According to r²SCAN+rVV10, one NO molecule on isolated monolayer h-BN perforated by a ten-atom, two-ring pore with 8 edge atoms each passivated by one H (the relaxed defect's two sides differ, and one is called the upper, in its physisorption well on the upper side on the way in) has a height of its centre of mass above the sheet's mid-plane of 1.90 Å, a lateral distance of its centre of mass from the defect's centre of 0.19 Å, an angle between the line from the molecule's N to its O and the normal that points away from the sheet of 73 degrees, a Bader charge of the molecule of -0.01 e, a shortest distance from the molecule's N to the sheet's H of 2.55 Å and a shortest distance from the molecule's O to the sheet's H of 2.82 Å.